Simulation summary

B3LYP-D4/C-PCM gives the third transition state in the aqueous cleavage of the Si-Ge bond of SiH(GeH3)2-GeH3 (a cluster model of SiGe) by HF2⁻ (3 further explicit waters, etchant at 1 mol/L, associative path; at this point: Si-F forms and H transfer) a Si-Ge distance (bond to the leaving group) of 4.349 Å, a magnitude of the imaginary frequency of 111 cm-1, a Si-F distance (forming bond) of 2.365 Å and an angle between the forming bond and the bond to the leaving group of 93 degrees.

B3LYP-D4/C-PCM gives TS2 for Si–Ge bond cleavage in SiH2F-GeH3 (SiGe cluster model) by aqueous OH⁻ (3 further explicit waters, etchant at 1 mol/L, associative path; at this point: Si-Ge breaks) a Si-Ge distance (bond to the leaving group) of 3.151 Å and a magnitude of the imaginary frequency of 68 cm-1.

B3LYP-D4/C-PCM gives the second intermediate in the aqueous cleavage of the Si-Ge bond of Si(GeH3)3-GeH3 (a cluster model of SiGe) by F⁻ (3 further explicit waters, etchant at 1 mol/L, associative path; at this point: with the bond broken and a new group on the center) a Si-Ge distance (bond to the leaving group) of 3.828 Å, a Si-F distance (new bond) of 1.681 Å and an angle between the new bond and the bond to the leaving group of 178 degrees.

B3LYP-D4/C-PCM gives TS2 for Si–Ge bond cleavage in SiH2F-GeH3 (SiGe cluster model) by aqueous HF2⁻ (3 further explicit waters, etchant at 1 mol/L, associative path; at this point: Si-Ge breaks) a Si-Ge distance (bond to the leaving group) of 3.030 Å and a magnitude of the imaginary frequency of 86 cm-1.

B3LYP-D4/C-PCM gives the first transition state in the aqueous cleavage of the Si-Ge bond of Si(GeH3)(OH)2-GeH3 (a cluster model of SiGe) by water (helped by F⁻) (3 further explicit waters, etchant at 1 mol/L, direct path with no adduct; at this point: Si-O forms, Si-Ge breaks and H transfer) a Si-Ge distance (bond to the leaving group) of 2.976 Å, a magnitude of the imaginary frequency of 98 cm-1, a Si-O distance (forming bond) of 1.755 Å and an angle between the forming bond and the bond to the leaving group of 178 degrees.

B3LYP-D4/C-PCM gives the first transition state in the aqueous oxidation of the Si-Ge bond of SiHF2-GeH3 (a cluster model of SiGe) by H2O2 (3 further explicit waters, etchant at 1 mol/L, multistep oxidation; at this point: Si-O forms and H transfer) a Si-Ge distance (bond to the leaving group) of 2.400 Å, a magnitude of the imaginary frequency of 448 cm-1, a Si-O distance (forming bond) of 1.977 Å and an angle between the forming bond and the bond to the leaving group of 86 degrees.

B3LYP-D4/C-PCM predicts that the second intermediate in the aqueous cleavage of the Si-Ge bond of Si(GeH3)(OH)2-GeH3 (a cluster model of SiGe) by water (helped by ethylenediamine) (3 further explicit waters, etchant at 1 mol/L, associative path; at this point: with the bond broken and a new group on the center) has a Si-Ge distance (bond to the leaving group) of 4.265 Å.

B3LYP-D4/C-PCM predicts that TS1 for Si–Ge cleavage by HF in the SiGe cluster model SiH(GeH3)(OH)-GeH3 in aqueous solution (3 further explicit waters, etchant at 1 mol/L, associative path; at this point: Si-F forms and 2 H transfers) has a Si-Ge distance (bond to the leaving group) of 2.401 Å, a magnitude of the imaginary frequency of 542 cm-1, a Si-F distance (forming bond) of 1.992 Å and an angle between the forming bond and the bond to the leaving group of 84 degrees.

B3LYP-D4/C-PCM gives the second transition state in the aqueous oxidation of the Si-Ge bond of Si(OSiH3)2(GeH3)-GeH3 (a cluster model of SiGe under its native oxide) by H2O2 (3 further explicit waters, etchant at 1 mol/L, multistep oxidation; at this point: Ge-O forms, Si-Ge breaks, O-O breaks and 2 H transfers) a Si-Ge distance (bond to the leaving group) of 2.549 Å and a magnitude of the imaginary frequency of 333 cm-1.

B3LYP-D4/C-PCM predicts that the second transition state in the aqueous cleavage of the Si-Ge bond of SiH2(OH)-Ge(SiH3)3 (a cluster model of SiGe) by HF2⁻ (3 further explicit waters, etchant at 1 mol/L, associative path; at this point: Si-Ge breaks) (remark: the vibrations don't confirm a saddle) has a Si-Ge distance (bond to the leaving group) of 3.575 Å and a magnitude of the imaginary frequency of 16 cm-1.

B3LYP-D4/C-PCM gives the second transition state in the aqueous oxidation of the Si-Ge bond of Si(SiH3)2(OH)-GeH3 (a cluster model of SiGe) by HO2⁻ (3 further explicit waters, etchant at 1 mol/L, multistep oxidation; at this point: Ge-O forms, Si-Ge breaks, O-O breaks and H transfer) a Si-Ge distance (bond to the leaving group) of 2.638 Å and a magnitude of the imaginary frequency of 415 cm-1.

B3LYP-D4/C-PCM predicts that the transition state in the aqueous oxidation of the Si-Ge bond of SiH(GeH3)2-GeH3 (a cluster model of SiGe) by H2O2 (3 further explicit waters, etchant at 1 mol/L, one-step oxidation; at this point: Si-O forms, Ge-O forms, Si-Ge breaks, O-O breaks and 3 H transfers) has a Si-Ge distance (bond to the leaving group) of 2.526 Å, a magnitude of the imaginary frequency of 529 cm-1, a Si-O distance (forming bond) of 1.784 Å and an angle between the forming bond and the bond to the leaving group of 71 degrees.

B3LYP-D4/C-PCM gives the second intermediate in the aqueous cleavage of the Si-Ge bond of SiH(OH)2-GeH3 (a cluster model of SiGe) by water (3 further explicit waters, in pure water, associative path; at this point: with the bond broken and a new group on the center) a Si-Ge distance (bond to the leaving group) of 4.153 Å.

B3LYP-D4/C-PCM predicts that the first activated complex in the rupture of the Si-Ge bond of the SiGe model cluster SiH2(OH)-Ge(SiH3)3 by H2O in aqueous medium (3 further explicit waters, in pure water, associative path; at this point: Si-O forms) (remark: the vibrations don't confirm a saddle) has a Si-Ge distance (bond to the leaving group) of 2.476 Å, a magnitude of the imaginary frequency of 16 cm-1, a Si-O distance (forming bond) of 2.128 Å and an angle between the forming bond and the bond to the leaving group of 178 degrees.

B3LYP-D4/C-PCM predicts that the third transition state in the aqueous oxidation of the Si-Ge bond of Si(GeH3)(OH)2-GeH3 (a cluster model of SiGe) by H2O2 with F⁻ (3 further explicit waters, etchant at 1 mol/L, its parts already together, multistep oxidation; at this point: Ge-O forms, O-O breaks and 2 H transfers) has a Si-Ge distance (bond to the leaving group) of 4.420 Å and a magnitude of the imaginary frequency of 526 cm-1.

B3LYP-D4/C-PCM predicts that SiH(GeH3)(SiH3)-GeH3 (solvent: water) (prior to attack on the bond marked by the dash) has a Si-Ge distance (bond to the leaving group) of 2.392 Å.